Calculated properties

Crystal, System, Theory, Remark, ΔH(298 K) of reaction [eV]
reaction 1/2 [ScCl3]2(g) + 5/2 SiH2Cl2(g) → ScSi(s) + 3/2 SiHCl3(g) + 7/2 HCl(g), -, CCSD(T) with measured sublimation enthalpies and rev-vdW-DF2's formation energy of the solid, -, 3.72
reaction Co(iPr-amd)2(g) + 2 BH3(g) → Co(s) + 2 BH2N(C(CH3)(NCH(CH3)2))(CH(CH3)2)(g) + H2(g), "iPr-amd: N,N'-diisopropylacetamidinate", ωB97M-V with measured sublimation enthalpies, this method missed its lab check, -3.95
overall reaction TiF4 (g) + 4SiCl4 (g) + 8H2 (g) → TiSi2 (s) + 2SiF2 (g) + 16HCl (g), -, ωB97M(2) with measured sublimation enthalpies and rev-vdW-DF2's formation energy of the solid, the same calculation in ωB97M-V missed its lab check, 13.37
reaction Rh(EtCp)(CO)2(g) → Rh(s) + cyclo[C(CHCH3)CHCHCHCH](g) + 2 CO(g) + 1/2 H2(g), -, ωB97M(2) with measured sublimation enthalpies, the same calculation in ωB97M-V missed its lab check, 2.21
reaction Mo(CH2CHCH2)Cp(CO)2(g) + 7 O2(g) → Mo(s) + 6 CO2(g) + 4 CO(g) + 5 H2(g), -, ωB97M(2) with measured sublimation enthalpies, the same calculation in ωB97M-V missed its lab check, -26.73
reaction Co(iPr-amd)2(g) + 2 SiH3Cl(g) → CoSi2(s) + 4 CH3CCH(g) + 2 CH3CN(g) + 8 H2(g) + N2(g) + 2 HCl(g), "iPr-amd: N,N'-diisopropylacetamidinate", ωB97M(2) with measured sublimation enthalpies and rev-vdW-DF2's formation energy of the solid, the same calculation in ωB97M-V missed its lab check, 10.71
reaction 1/2 [Cu(iPr-amd)]2(g) + 7/6 AlI3(g) → Cu(s) + 7/6 AlI(g) + CH3CH(CH3)NCHCH3(g) + 2/3 CH2CCH2(g) + HCN(g) + 7/3 HI(g), "iPr-amd: N,N'-diisopropylacetamidinate", ωB97M(2) with measured sublimation enthalpies, the same calculation in ωB97M-V missed its lab check, 7.33
reaction Ru(acac)3(g) + 15/2 O2(g) → Ru(s) + 6 CO2(g) + 9 CO(g) + 21/2 H2(g), acac: acetylacetonate, ωB97M(2) with measured sublimation enthalpies, the same calculation in ωB97M-V missed its lab check, -22.87
the reaction Ni(dmap)2(g) + 3 Al(CH3)3(g) → NiAl(s) + 2 Al(dmap)(CH3)2(g) + 5 CH3(g), dmap: 1-dimethylamino-2-propoxide, ωB97M-V with measured sublimation enthalpies and rev-vdW-DF2's formation energy of the solid, this method missed its lab check, 3.02
reaction 3 WOF4(g) + 3/2 CH3CH(CH3)OH(g) → W(s) + 2 WF6(g) + 9/2 CO(g) + 6 H2(g), -, ωB97M(2) with measured sublimation enthalpies, the same calculation in ωB97M-V missed its lab check, 7.95
reaction MoCl5(g) + 13/6 SiH3CH3(g) → MoSi2(s) + 1/6 SiCl3CH3(g) + 2 CH4(g) + 9/2 HCl(g), -, CCSD(T) with measured sublimation enthalpies and rev-vdW-DF2's formation energy of the solid, -, -3.82